Calculations on the elementary step WO(OH)* + * → WO* + OH* on tetragonal WSi2(112) with Si termination with rev-vdW-DF2 yield a W-O distance in the transition state (breaking bond) of 2.66 Å, a magnitude of the transition state's imaginary frequency (rigid slab) of 104 cm-1, a net Bader charge on the adsorbate in the transition state of -0.57 e and a zero-point correction to the forward barrier of 0.01 eV.
With ωB97M-V//r²SCAN+rVV10, we obtain for an inhibitor layer of 1,2,4-triazole (bound by triazole + OH* → C2H2N3* + H2O) on amorphous HfO2 with 6.7 OH per nm² (1.19 nm² cell) (remark: r2SCAN+rVV10 missed its lab check on layers' densities and losses; one patch of a glass that a learned potential made) a reaction energy per added molecule (from 0 to 0.8 per nm²) of -0.46 eV, a reaction energy per added molecule (from 0.8 to 1.7 per nm²) of -0.73 eV, a reaction energy per added molecule (from 1.7 to 2.5 per nm²) of -0.10 eV, a reaction energy per added molecule (from 2.5 to 3.3 per nm²) of -0.64 eV, a reaction energy per added molecule (from 3.3 to 4.2 per nm²) of -0.23 eV and a reaction energy per added molecule (from 4.2 to 5 per nm²) of 0.69 eV.
Calculations on an isolated pair of neutral Y and Re atoms (lowest electronic state found, relative to the separate atoms) with scalar-relativistic CCSD(T) (remark: not checked against measurements; lacks spin-orbit coupling, which matters here; less sure, as one determinant describes the pair poorly) yield an interaction energy (2 Å apart) of -0.323 eV.
Calculations on the Mo(CO)6 adsorption complex on clean Rh(111) (1.01 intact molecules per nm²) with r²SCAN+rVV10 (remark: at best metastable, as a reacted form is lower in r2SCAN+rVV10) yield a net Bader charge on the adsorbate of -0.08 e and a work function change on adsorption of -0.49 eV.
With LAK on r²SCAN geometries, we obtain for an O atom (bonded to 2 In, 1 Ga and 1 Zn; to 2 In and 1 Zn without the defect; 2.82 Å from the defect) at an O vacancy holding two H (charge +2; as one H on metal and a hydroxyl; the missing O was bonded to 3 In and 1 Zn; nearest metals In at 2.1 Å, In at 2.1 Å, In at 2.6 Å, Zn at 2.7 Å and Ga at 3.2 Å) in amorphous InGaZnO4 (cooled at 3 K/ps) (remark: such values missed their lab check; a learned potential made the glass) a quadrupole coupling C_Q of ¹⁷O of -3.26 MHz.
With r²SCAN+rVV10, we obtain for the reaction acetone → C3H5O* + H* (by C-H scission) on bare W(110) (1.13 nm² cell) (remark: this method missed its lab check on barriers; the adsorbed molecule has a nearly broken bond) an activation barrier (from the adsorbed state) of 0.44 eV.
Calculations on baddeleyite-type (P21/c) HfO2 with 3.12% of O sites left empty and no charge compensation of the vacancies (coherent with the polar phase's (001) plane at 0% biaxial strain, in its own energetically preferred orientation, Hf32O62 simulation cell) with DFT (PBEsol) (remark: not checked against measurements) yield an energy relative to the polar Pca21 film of -45.7 meV per formula unit.
With harmonic transition-state theory on optB88-vdW//rev-vdW-DF2, we obtain for the reaction CH3CH2CH* → CH3CH2C* + H* on Ni-terminated δ-Ni2Si(100) (axes b < a < c) (remark: the same calculation in rev-vdW-DF2 missed its lab check on barriers) a log10 of the forward rate constant in s⁻¹ (200 °C) of 5.6, a log10 of the forward rate constant in s⁻¹ (300 °C) of 6.9, a log10 of the forward rate constant in s⁻¹ (400 °C) of 7.8 and a log10 of the backward rate constant in s⁻¹ (300 °C, per site at unit coverages) of 9.6.
Calculations on gaseous GeBr3I (name: tribromoiodogermane) with ωB97M-V//ωB97X-D3(BJ) (remark: not checked against measurements; probably a little low, as the bonds to iodine come out too short) yield a vertical electron affinity of 1.42 eV and an anion vertical detachment energy of 3.35 eV.
With transition-state theory on rev-vdW-DF2//r²SCAN+rVV10, we obtain for the reaction MoCl5 → MoCl4* + Cl* at a full inhibitor layer of ethanol (bound by EtOH + OH* → C2H5O* + H2O; 5.4 per nm²), less one molecule per cell, on a-Al2O3 (7.2 OH/nm²) (1.11 nm² slab cell, gas phase at 10 Pa) (remark: not checked against measurements; from a constrained structure, not a true saddle; one patch of a glass that a learned potential made; the slab has a lower form; the true top may be higher; with estimated vibrations) a log10 of the rate constant of the reaction from the adsorbed state in s⁻¹ (400 °C) of -2.6.
Calculations on the electron-induced dipolar dissociation of gaseous Sb(OH)2 into Sb(OH)⁺ and OH⁻ with ωB97M-V//ωB97X-D3(BJ) (remark: not checked against measurements) yield a thermochemical threshold energy at 0 K of 9.62 eV.
Calculations on Pt5ZnP in P4/mmm, No. 123 (after r2SCAN structural relaxation) with LAK + Boltzmann transport with a constant mean free path (remark: the same calculation in r2SCAN missed its lab check) yield an ordinary weak-field Hall coefficient at 295 K (negative if electron-like) (field along a) of 5.32 ×10⁻¹⁰ m³/C, an ordinary weak-field Hall coefficient at 295 K (negative if electron-like) (field along c) of 1.85 ×10⁻¹⁰ m³/C and an ordinary weak-field Hall coefficient at 295 K (negative if electron-like) (averaged over directions) of 4.17 ×10⁻¹⁰ m³/C.
Calculations on the reaction Mo(CO)6 → Mo(CO)5* + CO on Si0.5Ge0.5(100)-(2×1), with one H on each dimer atom (1.22 nm² cell, gas at 10 Pa) with transition-state theory on ωB97M-V//r²SCAN+rVV10 (remark: r2SCAN+rVV10 missed its lab check on sticking probabilities; one random arrangement of the alloy) yield a Arrhenius activation energy of the reaction from the adsorbed state (250 °C) of 1.34 eV, a log10 of the rate constant of the reaction from the adsorbed state in s⁻¹ (250 °C) of 0.8, a log10 of the reverse rate constant in s⁻¹ (250 °C) of 3.4 and a log10 of the reaction probability per collision (250 °C) of -11.9.
With r²SCAN on r²SCAN+rVV10 geometries, we obtain for a surface Ru atom (bonded to 2 H and 9 Ru; level with the adsorbate-free surface's top heavy atom; one of 3 alike) beside reacted Ti(NMe2)4 (turned into C8H25N4Ti (with H from the slab, with no bond to the surface)) on H/Ru(0001) (1 ML, fcc hollow) (surface coverage 0.99 nm⁻²) (remark: other products may be lower) a Bader charge of Ru (ground state) of 0.07 e and a Bader charge of Ru (with the core hole, counting its charge) of -0.23 e.
Calculations on Ta(CH3)Br4* dissociation to TaBr4* + CH3* on Al3Ta(110)-Al with r²SCAN+rVV10//rev-vdW-DF2 (remark: the same calculation in rev-vdW-DF2 missed its lab check) yield an activation barrier from the adsorbed reactant of 0.55 eV.
Calculations on vacancy-mediated Mn diffusion in TiC in Fm-3m, No. 225 (substitutional on the C site, paired with V_C) with RPBE on r²SCAN geometries (remark: not checked against measurements; a lower path may be missing; activation energies built on it missed their lab check) yield a migration barrier (in all three dimensions) of 1.31 eV and a top of the highest hop in which the guest moves (above the lowest guest-vacancy pair) of 0.76 eV.